DFT results

With N12, we obtain for Ga_Au in Sr₂Pt₃AuSi₄ (P4̄m2, tetragonal) (1 in 4) a ΔE_sub of -0.22 eV.
Calculations on Fe substituting for Ni in CoNiCuAl3 (P4mm) (1 in 4) with PBEsol yield a ΔE_sub of 0.59 eV.
Calculations on Al_Fe in PdFeCl₄ (I4̄, tetragonal) (1 in 4) with r2SCAN yield a ΔE_sub of -2.32 eV.
With r2SCAN, we obtain for Ga_Al in MnAlF₅ (Cmcm, orthorhombic) (1 in 6) a ΔE_sub of 3.95 eV.